Formula & System & Theory & Mixing enthalpy ΔH_mix with respect to TaMoTe4 and TaMoSe4 in the same 2D structure [meV/atom] \\
\hline
TaMoTe3Se & 2D form & r²SCAN & 19.20 \\